Computed values

Formula  Symmetry  System  Functional  Remark  Result
SiH₃Br* → SiH₃* + Br* on Si-terminated C54-TiSi₂(111) (17.6 preadsorbed Si/nm²)  -  slab area 1.36 × 10⁻¹⁴ cm² per cell  harmonic transition-state theory on RPBE//rev-vdW-DF2  the layer has a lower arrangement that the search missed; the surface itself rearranges; counts from the reactant's rearranged layer; the search may have missed a lower arrangement of the layer  log10 of the reactive sticking probability at 300 °C -10.8
amorphous SiO₂ with 4.1 OH/nm²  -  reaction CF3C2H4SH → C3H4F3S* + H* (by S-H scission, opening one of the surface's Si-O bonds), 1.45 nm² surface unit cell, gas-phase pressure of 10 Pa  transition-state theory on rev-vdW-DF2//r2SCAN+rVV10  this method missed its lab check on sticking probabilities; a lower path may exist; one patch of a glass that a learned potential made; the slab has a lower form; with estimated vibrations  log10 of the surface reaction rate constant relative to the adsorbed state, k in s⁻¹, T = 250 °C -1.7
a (001) superlattice of rutile TiO2 and HfO2  -  7 and 1 cation planes in turn, stress-free, space group Pmna, the ideal rutile cell's axes a ≤ b  LDA  the same calculation in r2SCAN+rVV10 missed its lab check; undoped rutile TiO2 comes out much too soft  polar soft-mode frequency ω_SM along a 54 cm^-1; soft TO mode frequency for E ∥ b 54 cm^-1; soft-mode frequency along the c axis 74 cm^-1; soft-mode share of the a-axis lattice permittivity 0.23; Δε_soft/ε_ion along b 0.23; soft-mode dielectric strength normalised to the sum over all polar phonons (E ∥ c) 0.16
fourth transition state in the aqueous oxidation of the In-N bond of In(OH)2(H2O)-NH2 (a cluster model of InN) by Br2  -  3 further explicit waters, etchant at 1 mol/L, multistep oxidation; at this point: In-N breaks  B3LYP-D4/C-PCM  -  length of the In–N bond to the leaving group 3.316 Å; magnitude of the unstable-mode frequency 89 cm^-1
surface reaction CF₂_ads → CF_ads + F_ads on single-crystal Co(0001)  -  -  harmonic transition-state theory on optB88-vdW//rev-vdW-DF2  the same calculation in rev-vdW-DF2 missed its lab check on barriers  200 °C forward rate constant, log10(k/s⁻¹) 10.9; 300 °C forward rate constant, log10(k/s⁻¹) 11.2; 400 °C forward rate constant, log10(k/s⁻¹) 11.5; log10 of the backward rate constant in site⁻¹ s⁻¹ at 300 °C and unit coverages 0.1
aqueous cleavage of the Si-N bond of Si(NHSiH3)2F-NHSiH3 (a cluster model of silicon nitride) by H2O2 (keeping its O-O bond)  -  extra explicit waters: 3, etchant: 1 M, mechanism: associative  ωB97M-V/C-PCM//B3LYP-D4  this method missed its lab check  G_rel of the reactant complex (RC) at 25 °C, with the infinitely separated reactants set to zero 33.2 kJ/mol; Gibbs free energy of the first intermediate (adduct) relative to the separated reactants at 25 °C 80.4 kJ/mol; ΔG(IM2) relative to isolated reactants (adduct, T = 25 °C) 32.7 kJ/mol; relative free energy ΔG of the adduct INT3 at 25 °C with the separated reactants as reference 26.7 kJ/mol; Gibbs free energy of TS3 (Si-N bond cleavage) relative to the separated reactants at 25 °C 45.0 kJ/mol; ΔG of the product complex vs. separated reactants (25 °C) -1.2 kJ/mol
gaseous Ru(C6H6)(chd)⁺  -  doublet, cation of: (benzene)(1,3-cyclohexadiene)ruthenium  ωB97X-D3(BJ)  -  shortest central atom–ligand distance d(Ru–C) 2.152 Å; largest Ru–C separation between centre and ligand 2.286 Å; C6H6-Ru-chd angle 163 degrees
H-covered Ge(001)-2×1  -  band of the symmetric Ge-H stretch of GeH2 bonded to two Ge (2 modes per cell) at the reacting site before the step H* + H* → H2(g) (with both atoms from the first of two neighbouring top atoms that aren't dimerised (GeH-H and GeH-H); each site atom also has an outer H), 2.6 nm² cell  rev-vdW-DF2  -  harmonic band position averaged over modes with intensities as weights 1982 cm^-1
bare (111) face of copper  -  reaction C2H5S* + H2 → EtSH + H* at a full inhibitor layer of ethanethiol (bound by EtSH → C2H5S* + ½ H2; 6.1 per nm²), 1.48 nm² of surface per supercell  r2SCAN+rVV10  this method missed its lab check on layers' densities and losses  reaction energy with the products still adsorbed, referenced to the separated reactants 0.48 eV; net reaction energy with reactants and products at infinite separation 1.19 eV; by-product desorption energy 0.71 eV
adsorbed Ru atom on Ru/Si-terminated RuSi(211) (CsCl structure)  -  bulk-truncated surface  PBEsol  not checked against measurements; its lowest form is Ru on Si's site plus Si adatom; uses lower magnetic states in which it wasn't relaxed; this ideal face wouldn't be stable in equilibrium  effective formation energy at 300 °C relative to the stoichiometric bulk crystal 1.95 eV
β-Si₃N₄(0001) bearing 6.0 NH₂ groups and 6.0 NH groups per nm²  -  reaction N-Ti(NMe2)3* + NH3 → N-Ti(NH2)(NMe2)2* + HNMe2 (co-reactant's ligand exchange; following N-H* + Ti(NMe2)4 → N-Ti(NMe2)3* + HNMe2; the grafted Ti is bonded to one NH of the surface), slab model with a 1.50 nm² lateral cell  r2SCAN+rVV10  -  ZPE(TS) − ZPE(adsorbed state) -0.17 eV; zero-point energy correction to the transition-state energy relative to the separated reactants -0.05 eV; zero-point correction to E_ads before reaction 0.12 eV; difference in zero-point energy between the separated products and the separated reactants (products minus reactants) 0.03 eV
diamond (carbon)  -  Ca at a substitutional site (Ca_C), -2 charge state, 1 × 10²⁰ defects per cm³, excluding phonon scattering by free carriers  PBEsol (partly with r2SCAN force constants) + T-matrix and Boltzmann transport  the same calculation in r2SCAN missed its lab check on dopants that give free carriers; from a small supercell, whose images affect the defect strongly  decrease in the lattice contribution to the thermal conductivity at 300 K 80 %; increase in inverse thermal conductivity at 300 K 1.7 m K/kW
surface reaction CH₃CH(CH₃)OH_ads → CH₃CH(CH₂)OH_ads + H_ads on single-crystal Mo(110)  -  -  harmonic transition-state theory on RPBE//rev-vdW-DF2  -  200 °C forward rate constant, log10(k/s⁻¹) 3.6; 300 °C forward rate constant, log10(k/s⁻¹) 5.1; 400 °C forward rate constant, log10(k/s⁻¹) 6.2; log10 of the backward rate constant in site⁻¹ s⁻¹ at 300 °C and unit coverages 3.6; log10 of the reactive sticking probability at 300 °C -11.0
wurtzite aluminum nitride  P6₃mc, No. 186  substitutional P on the N site (P_N), charge +1, spin 1/2, about C3v symmetry, nucleus: Al with 4 N at 1.88 to 1.90 Å, 3.63 Å from the atom with the most spin, mean of 6 alike  r2SCAN on HSE06 geometries  -  ²⁷Al quadrupolar coupling constant -1.96 MHz; N↑ − N↓ in the atom's Voronoi cell -0.001 electrons
free-standing (100) slab of nonpolar orthorhombic (Pbcn) HfO₂ with 6 cation layers  -  hkl for a 4.9 × 5.7 × 5.2 Å cell, ε_biax = +3%, bare  HSE06 on r2SCAN+rVV10 geometries  not checked against measurements  surface energy (mean of both faces, relative to the equally strained crystal) 1.65 J/m^2; energy relative to the unstrained bulk monoclinic (P21/c) phase 640.4 meV per cation; total energy of the uncleaved crystal at matching strain relative to that of undeformed monoclinic bulk (space group P21/c) 99.2 meV per cation; absolute vacuum-level difference between the two surfaces 0.00 eV
gas-phase dissociative electron attachment e⁻ + TaMeCl4 → TaCl4⁻ + CH3  -  -  r2SCAN-D4//ωB97X-D3(BJ)  not checked against measurements; a ground state's spin is unsure  thermochemical threshold at 0 K 0.56 eV